crystal, symmetry, system, theory, remark, result
Cd₂AgLi₃Ge₂Se₆Te₂, "P1, triclinic", -, GW (G0W0 from r²SCAN), -, computed band gap Eg 1.71 eV
KNaLi2S2, P4mm, "neutral Li vacancy, 24-atom cell", HSE, -, computed maximum bandgap in the neighbourhood of the Fermi energy 3.246 eV; computed HOMO-LUMO energy gap ΔEHL 0.204 eV; total spin magnetic moment of the cell 1 Bohr magnetons; largest local magnetic moment (spin contribution) 0.300 Bohr magnetons
Al₂InNiIr₂Ti₃, "Amm2, orthorhombic", "neutral Al-on-Ir antisite (AlIr), 27-site supercell, all Δμ = 0 relative to the elemental phases", r²SCAN+rVV10, doubtful: it includes the strain energy of another functional's geometry, E_form 1.71 eV
La3Li3Sb4, I-43d, -, r²SCAN, -, hole effective mass (harmonic mean over directions) 0.420 m_e
Bi₂LaO₄I, "P4/mmm, tetragonal", "neutral Xe interstitial (Xeᵢ), 32-atom host supercell", rVV10, doubtful, computed maximum bandgap in the neighbourhood of the Fermi energy 0.231 eV
MoWSSe₃, -, "neutral vacant Se site (VSe) (site 2 of 3) in a sheet, 36-site supercell, all Δμ = 0 relative to the elemental phases", r²SCAN, -, E_form 2.84 eV
Mg₃Ca₂SrO₆, "C2/m, monoclinic", -, SevenNet-l3i5+D3(BJ) (machine-learned potential), -, formation energy -2.79 eV per atom
InSe₃, "P1, triclinic", "two-dimensional structure, 1-layer slab", r²SCAN+D3(BJ), -, cleavage energy 0.30 J/m²